DFT results

When Ta6S (P-1) is calculated with r2SCAN, the DOS within ~0.4 eV of E_F is 0.576 states/eV per atom, the Voigt–Reuss–Hill shear modulus is 81.38 GPa, the VRH Young's modulus is 215.8 GPa, the Poisson's ratio (Voigt–Reuss–Hill average) is 0.326, the longitudinal acoustic velocity (polycrystalline average) is 4.557 km s⁻¹ and the aggregate shear-wave velocity V_S is 2.316 km s⁻¹.
We ran r2SCAN+SOC on La₄Zn₄Al₃In (Pm, monoclinic) (under uniaxial strain of -1.5% in the [100] direction) and found that its DOS within ~0.4 eV of E_F is 0.524 states/eV per atom.
We ran r2SCAN+rVV10 on TaCoSe₅ (Cmcm, orthorhombic) (using the TaCoTe₅ cell parameters) (remark: doubtful: the cells may be in different spin or electronic states, so their differences needn't come from the stated change) and found that its DOS within ~0.4 eV of E_F is 0.284 states/eV per atom.
When NbC (Immm) (on the lattice of NbB) is calculated with rev-vdW-DF2, the DOS within ~0.4 eV of E_F is 0.402 states/eV per atom.